Computed values

formula & symmetry & functional & remark & CdZn5Se6–CdMg5Se6 mixing energy (P3m1 endmembers as reference) [meV atom⁻¹] \\
\hline
CdMgSe6Zn4 & #156 & HSE03 & doubtful: it includes the strain energy of another functional's geometry & 4.117 \\